Calculated properties

SiH3(NMe2) adsorbed on α-cristobalite SiO2(101) with 4.9 Si-H per nm², coverage 0.61 per nm², intact
functional: RPBE-D3//r²SCAN+rVV10
remark: not checked against measurements
adsorption energy (negative if bound): -0.36 eV

NH2 on the bare copper (110) surface, coverage 0.93 per nm², intact
functional: RPBE
remark: the same calculation in r2SCAN+rVV10 missed its lab check
adsorption energy (negative if bound): -2.55 eV

c-CH2CH2CH2CHCH/Rh(100)
functional: r²SCAN+rVV10//rev-vdW-DF2
remark: the same calculation in rev-vdW-DF2 missed its lab check
adsorption energy E_ads (negative = bound): -1.95 eV
E_f (vs. CH4(g), H2(g)): 3.47 eV

Mo(C6H6)2 adsorbed on Mo(321) already carrying 10.8 H adatoms per square nanometre, 1.67 nm² cell
functional: optB88-vdW//rev-vdW-DF2
remark: the same calculation in rev-vdW-DF2 missed its lab check on clean surfaces; an adsorbate's ring lies on the surface, and has nearly left its metal
adsorption energy E_ads (negative = bound): -2.86 eV
change in E_ads with respect to the pristine surface (positive = less strongly bound): 2.18 eV

Ir(CH2CHCH2)3 adsorbed on Ir(211) precovered with 7.7 CO per nm², 1.82 nm² cell
functional: r²SCAN+rVV10//rev-vdW-DF2
remark: the same calculation in rev-vdW-DF2 missed its lab check on clean surfaces
adsorption energy E_ads (negative = bound): -3.11 eV
change in E_ads with respect to the pristine surface (positive = less strongly bound): 3.21 eV

CO on the bare silver (111) surface, coverage 0.87 per nm², intact
functional: RPBE
remark: the same calculation in r2SCAN+rVV10 missed its lab check
adsorption energy (negative if bound): 0.04 eV

HBr adsorbed on GaAs(110), with one OH on each top Ga and one H on each top As, coverage 0.74 per nm², intact
functional: HSE06-D3//r²SCAN+rVV10
remark: not checked against measurements; the surface is metastable, as it has a lower form; at best metastable, as a reacted form is lower in r2SCAN+rVV10
adsorption energy (negative if bound): -0.30 eV

ZnEt2 adsorbed on bare tetragonal SrTiO3(001), TiO2-ended, coverage 0.83 per nm², intact
functional: rev-vdW-DF2//r²SCAN+rVV10
remark: not checked against measurements; the real surface's reconstruction is left out; at best metastable, as a reacted form is lower in r2SCAN+rVV10
adsorption energy (negative if bound): -1.22 eV